{"formula": "SnZrHf2SeS7", "sg": "P1", "xc": "rev-vdW-DF2", "mixing energy relative to Hf2ZrSnSe8 and Hf2ZrSnS8 in the C2/m structure [meV atom⁻¹]": -2.781}